| compound | space group | case | method | remark | ΔE_f [eV] |
|---|---|---|---|---|---|
| hexagonal Ta2W3C5 | P-6m2 | neutral W vacancy (site 2 of 2), 40-atom supercell, elemental reference states | PBEsol | - | 6.37 |
| orthorhombic Zr5Rh2Pt | Fmmm | neutral B interstitial, 32-atom supercell, elemental reference states | HSE06 | doubtful: it includes the strain energy of another functional's geometry | -0.24 |
| rhombohedral KNaSn2Cl6 | R3 | neutral Cl vacancy (site 1 of 2), 30-atom supercell, elemental reference states | LDA | doubtful: it includes the strain energy of another functional's geometry | 3.54 |
| Ba3ZrTa2O9 | P4/mmm | neutral Zr interstitial, 30-atom cell, from the pure elements | WC | doubtful: it includes the strain energy of another functional's geometry | 6.90 |
| triclinic Y6SnP2S3 | P-1 | neutral H interstitial, 36-atom supercell, elemental reference states | HSE06 | doubtful: it includes the strain energy of another functional's geometry | 0.53 |
| monoclinic Cd2Sn3ZnO6 | Cm | neutral O vacancy (next to 1 Cd, 2 Sn and 1 Zn), 24-atom supercell, elemental reference states | rVV10 | doubtful: it relaxed to a cell whose proportions differ from the given one's by over 8% | 3.08 |
| tetragonal Au3Ag2 | P4/m | neutral Au vacancy (next to 6 Ag and 6 Au), in the gold-rich limit, using a cell of 30 atoms | HSE06 | doubtful: it includes the strain energy of another functional's geometry | 0.84 |
| monoclinic IrInO4 | P2/c | neutral antisite In on the Ir sublattice, 24-atom supercell, elemental reference states | AM05 | doubtful: it includes the strain energy of another functional's geometry | -1.52 |
| tetragonal Ca3Cu2O4Br2 | I4/mmm | neutral Ca vacancy (8-fold site), 33-atom supercell, elemental reference states | rVV10 | - | 6.68 |
| monoclinic Sr2TiPbO6 | P2_1/c | neutral Pb vacancy, 40-atom supercell, elemental reference states | r2SCAN+rVV10 | - | 7.95 |
| Mg4IrCu | P4/mmm | neutral Mg-on-Cu antisite, 24-atom cell, from the pure elements | PBEsol | - | 0.62 |
| Mo4Cr | I4/m | neutral Mo vacancy, 25-atom cell, Mo-rich | r²SCAN | - | 3.04 |
| orthorhombic Ti2Cr2GaS8 | Imm2 | neutral antisite Ga on the Cr sublattice, 26-atom supercell, elemental reference states | SevenNet-l3i5 (machine-learned potential) | - | 0.72 |
| tetragonal IrCuAl6 | P4/mmm | neutral Ir vacancy, 32-atom supercell, elemental reference states | PET-OMat-S (machine-learned potential) | - | 2.25 |
| KGa3 | F222 | neutral K vacancy (16-fold site), 24-atom cell, K-rich | PBEsol | - | 0.87 |
| AlB2-type VB2 | P6/mmm | neutral B vacancy, in the boron-rich limit, using a cell of 24 atoms | PET-OMat-S (machine-learned potential) | - | 1.26 |
| trigonal Ba6Pt2Au | P-31m | neutral antisite Au on the Pt sublattice, 27-atom supercell, elemental reference states | r²SCAN | doubtful | 0.59 |
| cubic Ni7Si | Fm-3m | neutral C interstitial, in the nickel-rich limit, using a cell of 32 atoms | r2SCAN-L | doubtful: it includes the strain energy of another functional's geometry | 1.84 |
| FePt4Ni3 | I4/mmm | neutral Fe vacancy, 32-atom cell, from the pure elements | r²SCAN | - | 1.83 |
| triclinic Ga3AlN2Sb2 | P1 | neutral Sb vacancy (next to 2 Al, 2 Ga and 4 Sb), 32-atom supercell, elemental reference states | SCAN+rVV10 | doubtful: it includes the strain energy of another functional's geometry | 0.95 |
| hexagonal Sc10Ga3Sb3 | P-62m | neutral antisite Ga on the Sb sublattice, 32-atom supercell, elemental reference states | PET-OMat-S (machine-learned potential) | - | 0.73 |
| tetragonal Li2BaNb2O7 | I4/mmm | neutral antisite Li on the Nb sublattice, 24-atom supercell, elemental reference states | WC | doubtful: it includes the strain energy of another functional's geometry | 11.44 |
| ScCoH3 | Cmcm | neutral H vacancy (4-fold site), 40-atom cell, from the pure elements | MACE-MPA-0 (machine-learned potential) | - | 0.78 |
| trigonal Sr3TiAl2O9 | P-3m1 | neutral Sr vacancy (site 2 of 2), 45-atom supercell, elemental reference states | MACE-MPA-0 (machine-learned potential) | - | 8.41 |
| tetragonal Rb2TeO4 | I4/mmm | neutral Rb vacancy, 35-atom supercell, elemental reference states | PBEsol | - | 4.18 |
| cubic TaRuCoZn | F-43m | neutral Ru vacancy, 32-atom supercell, elemental reference states | r²SCAN | - | 1.96 |
| monoclinic Pt3Cu8 | C2/m | neutral antisite Cu on the Pt sublattice (next to 11 Cu and 1 Pt), in the platinum-rich limit, using a cell of 33 atoms | PET-MAD-S 1.6 (machine-learned potential) | - | 0.66 |
| tetragonal V5MnSi2 | P-4m2 | neutral antisite vanadium on the Mn sublattice, 32-atom supercell, elemental reference states | r²SCAN | - | 0.14 |
| Nb11Mo | C2/m | neutral Nb vacancy (site 4 of 5), 36-atom cell, Mo-rich | PBEsol | - | 3.23 |
| hexagonal Ba3In3Ga2 | P6_3/mmc | neutral In vacancy, 32-atom supercell, elemental reference states | r²SCAN | - | 1.66 |
| AgGa6Sn | P4/mmm | neutral Ga vacancy (next to 2 Ag, 8 Ga and 2 Sn), 32-atom cell, from the pure elements | PET-MAD-S 1.6 (machine-learned potential) | doubtful: it relaxed to a cell whose proportions differ from the given one's by over 8% | -0.27 |
| tetragonal MgNbPt2 | P4/mmm | neutral antisite Nb on the Mg sublattice, 32-atom supercell, elemental reference states | vdW-DF3-opt2 | doubtful: it includes the strain energy of another functional's geometry | 1.62 |